Simulation summary

| Formula | Space group | Case | Theory | Remark | Result |
|---|---|---|---|---|---|
| ScAuGe | P63mc | at 15 GPa | DFT (r2SCAN) | doubtful | near-Fermi-level density of states (DOS, window half-width ≈ 0.2 eV) 0.152 states/eV per atom |
| ordered TiSi₀.₅Ge₀.₅ | Pmmm | - | DFT (r2SCAN) | - | near-Fermi-level density of states (DOS, window half-width ≈ 0.2 eV) 0.534 states/eV per atom |
| SrCaHfIrO₆ | I-4 | - | DFT (PBE) | - | near-Fermi-level density of states (DOS, window half-width ≈ 0.2 eV) 0.465 states/eV per atom; near-EF spin polarization -41.49 %; largest atomic spin magnetic moment 0.421 μB |
| TiIrO4 | Cmmm | +2% uniaxial strain along [001], other dimensions held | DFT (PBEsol) | - | near-Fermi-level density of states (DOS, window half-width ≈ 0.2 eV) 0.381 states/eV per atom; strain-induced change in total energy 6.848 meV per atom; applied uniaxial stress (σ > 0 for tension) 10.25 GPa |